Simulation summary

r2SCAN gives Au replacing Cu at the Σ5 [001](310) symmetrical tilt boundary of fcc Cu (one Au atom per 0.20 nm² of boundary, pulled along its normal at 0 K with the lateral lattice held, 40-site bicrystal 3.6 Å across at its narrowest with boundaries 12 Å apart, strain counted from the clean bicrystal's length) a distance between the Cu–Cu neighbours stretched most by the load at the highest stress of 3.52 Å, a largest empty-sphere radius at the maximum stress, measured to nuclear centers of 2.3 Å and a max. lateral slip, neighbouring atoms, at peak stress of 0.6 Å.